| Crystal | Case | Functional | Remark | Result |
|---|---|---|---|---|
| hydroxylated α-Al2O3(0001), with 15.3 bridging OH per nm² | surface O atom (bonded to H and 2 Al, and to S of the adsorbate; donating 2 H bonds to O; level with the adsorbate-free surface's top heavy atom) beside adsorbed atomic S, coverage 0.73 per nm² | HSE06 ΔSCF on r²SCAN+rVV10 geometries | its lab check passed, but had no case like this | O 1s core-electron binding energy (CEBE) from the adsorbate-free substrate's vacuum level on a scale anchored to one measured line 537.27 eV; XPS chemical shift of O 1s from the substrate component 3.11 eV |
| amorphous SiO2 with 4.1 OH per nm² | surface O atom (bonded to Si, and to Si of the adsorbate; 0.4 Å below the adsorbate-free surface's top heavy atom) beside the adsorbed product of the step O-SiH(NMe2)2* + H2O → O-SiH(NMe2)(OH)* + HNMe2 (earlier: SiH(NMe2)3 binds at O-H and loses NMe2 as HNMe2), coverage 0.69 per nm² | r²SCAN ΔSCF on r²SCAN+rVV10 geometries | its lab check passed, but had no case like this; one small patch, and a learned potential made the glass; the surface is metastable, as it has a lower form; the product may have lower forms | O 1s core-electron binding energy (CEBE) from the adsorbate-free substrate's vacuum level on a scale anchored to one measured line 537.91 eV; XPS chemical shift of O 1s from the substrate component -0.29 eV; initial-state term of ΔEB(O 1s) relative to the substrate line -0.35 eV; ΔBE_final(O 1s) vs. substrate peak 0.06 eV |
| amorphous Al₂O₃ layer between (110)-oriented molybdenum electrodes with an additional 6.2 oxygen atoms per square nanometre | O atom (bonded to 2 Al at 1.69 to 1.72 Å with an angle of 141°; 2.5 Å from the defect's centre; 2.6 Å into the amorphous Al2O3 from the electrode's outer plane) at a Mo vacancy (0.3 Å outside the electrode's outer plane) in a stack | r²SCAN ΔSCF | atoms' shifts narrowly missed their lab check; one small model of the interface; the stack has a lower, rebuilt form; the oxide's binding energies are probably too high | XPS binding energy of O 1s with respect to the Fermi level, calibrated to a single experimental line 530.21 eV |
| gaseous tris(acetylacetonato)cobalt (Co(acac)3) | O atom (bonded to C and Co; one of 6 alike), isolated molecule | HSE06 ΔSCF on r²SCAN+rVV10 geometries | - | O 1s core-electron binding energy (CEBE) relative to vacuum after calibration to a single measured line 536.61 eV; O 1s binding energy shift relative to O bonded to 2 H in gas-phase H₂O -3.29 eV |
| bare (001) surface of monoclinic HfO₂ | surface O atom (bonded to 2 Hf, and to Mo of the adsorbate; 0.1 Å above the adsorbate-free surface's top heavy atom) beside reacted MoO2Cl2 (split into ClMoO2 (on Hf and O) and Cl (on Hf)), coverage = 0.95/nm2 | PBEsol ΔSCF on r²SCAN+rVV10 geometries | its lab check passed, but had no case like this; the surface is metastable, as it has a lower form; other products may be lower | O 1s core-electron binding energy (CEBE) from the adsorbate-free substrate's vacuum level on a scale anchored to one measured line 536.42 eV; XPS chemical shift of O 1s from the substrate component 0.23 eV |
| Si0.5Ge0.5(100), with OH on each dimer's Si and H on its Ge, on alternate sides of the row | surface O atom (bonded to H and Si; level with the surface's top heavy atom; one of 4 alike) | PBEsol ΔSCF on r²SCAN+rVV10 geometries | one random arrangement of the alloy | O 1s core-electron binding energy (CEBE) relative to vacuum after calibration to a single measured line 536.49 eV |
| O-precovered Ru(0001) (0.25 ML, hcp sites, 2×2) | O atom (bonded to O, and to Ru of the surface) of intact adsorbed O2, coverage = 0.99/nm2 | PBEsol ΔSCF on r²SCAN+rVV10 geometries | at best metastable, as a reacted form is lower | Fermi-referenced O 1s XPS binding energy calibrated to a single measured peak 530.62 eV |
| Si₃N₄-on-silicon system with (001) substrate orientation | added O atom (bonded to 2 Si at 1.61 to 1.64 Å with an angle of 127°; 0.6 Å into the amorphous Si3N4 from the interface) at an N dangling bond (backed by two Si) with O in place of the N (charge 0; 0.6 Å into the amorphous Si3N4 from the interface) in a stack | PBEsol ΔSCF on HSE06 geometries | atoms' shifts narrowly missed their lab check; one small model of the interface | O 1s BE (vs. Si VBM, calibrated to one measured peak) 531.99 eV |
| amorphous HfO₂ layer between (110)-oriented tungsten electrodes with an additional 6.2 oxygen atoms per square nanometre | O atom (bonded to 4 Hf at 2.09 to 2.26 Å; 3.6 Å into the amorphous HfO2 from the electrode's outer plane) in a stack | LAK ΔSCF on r²SCAN geometries | atoms' shifts narrowly missed their lab check; one small model of the interface; the stack has a lower, rebuilt form; the oxide's binding energies are probably too high | XPS binding energy of O 1s with respect to the Fermi level, calibrated to a single experimental line 531.11 eV |
| clean amorphous InGaZnO₄ surface | surface O atom (bonded to Ga, Zn and In, and to Mg of the adsorbate; 1.7 Å below the adsorbate-free surface's top heavy atom) beside intact adsorbed MgCp2, coverage = 0.86/nm2 | HSE06 ΔSCF on r²SCAN+rVV10 geometries | its lab check passed, but had no case like this; one small patch, and a learned potential made the glass; partly dissociated, with a bond stretched by over 18%; at best metastable, as a reacted form is lower | O 1s core-electron binding energy (CEBE) from the adsorbate-free substrate's vacuum level on a scale anchored to one measured line 536.16 eV; XPS chemical shift of O 1s from the substrate component 0.11 eV |
| clean (110) surface of molybdenum | O atom (bonded to C, and to Mo of the surface) of intact adsorbed W(CO)6, coverage = 0.89/nm2 | RPBE ΔSCF on r²SCAN+rVV10 geometries | its lab check passed, but had no case like this; partly dissociated, with a bond stretched by over 18% | Fermi-referenced O 1s XPS binding energy calibrated to a single measured peak 531.02 eV |
| gaseous methyltrioxorhenium (ReO3Me) | O atom (bonded to Re; one of 3 alike), free gas-phase molecule | HSE06 ΔSCF on r²SCAN+rVV10 geometries | its lab check passed, but lacked some of these elements | O 1s core-electron binding energy (CEBE) relative to vacuum after calibration to a single measured line 538.31 eV; O 1s binding energy shift relative to O bonded to 2 H in gas-phase H₂O -1.59 eV |
| hydroxylated m-ZrO₂(1̄11) slab with 4.5 bridge-bonded OH per nm² of surface | O atom (bonded to Ru, and to Zr of the surface; one of 2 alike) of intact adsorbed RuO4, coverage = 0.75/nm2 | r²SCAN ΔSCF on r²SCAN+rVV10 geometries | its lab check passed, but had no case like this; a bond of the surface opens; less sure, as electrons probably drifted into a level that the hole pulls down | O 1s core-electron binding energy (CEBE) from the adsorbate-free substrate's vacuum level on a scale anchored to one measured line 535.31 eV; XPS chemical shift of O 1s from the substrate component 0.65 eV; ΔBE_final(O 1s) vs. substrate peak -0.83 eV |
| bare RuAl(110) | O atom (in CO; bonded to C) of reacted tricarbonyl(2,3-dimethylbutadiene)ruthenium (split into C8H10O2Ru (on Al and Ru) and CO (on Ru)), coverage 1.00 per nm² | RPBE ΔSCF on r²SCAN+rVV10 geometries | its lab check passed, but had no case like this; other products may be lower | Fermi-referenced O 1s XPS binding energy calibrated to a single measured peak 530.69 eV |
| pristine InP (110) facet | O atom (bonded to C, and to In of the surface) of intact adsorbed acetic acid, coverage = 0.68/nm2 | r²SCAN ΔSCF on r²SCAN+rVV10 geometries | its lab check passed, but had no case like this; less sure, as electrons probably drifted into a level that the hole pulls down | O 1s core-electron binding energy (CEBE) from the adsorbate-free substrate's vacuum level on a scale anchored to one measured line 537.60 eV |
| pristine TiN (100) facet | O atom (bonded to H and S, and to Ti of the surface) of intact adsorbed MeSO3H, coverage = 0.86/nm2 | PBEsol ΔSCF on r²SCAN+rVV10 geometries | its lab check passed, but had no case like this; at best metastable, as a reacted form is lower | Fermi-referenced O 1s XPS binding energy calibrated to a single measured peak 534.88 eV |